DFT results

Cd2HgO3 in No. 44 was studied in SevenNet-0 (machine-learned potential), where its ΔH_f equals -0.8 eV atom⁻¹.